Calculated properties

crystal; case; theory; Al-As distance (bond to the leaving group) [Å]
the first intermediate in the aqueous oxidation of the Al-As bond of Al(OH)2(H2O)-AsH2 (a cluster model of AlAs) by H2O2; "3 further explicit waters, etchant at 1 mol/L, multistep oxidation; at this point: with the bond whole and a new group other than water on the metal"; B3LYP-D4/C-PCM; 2.482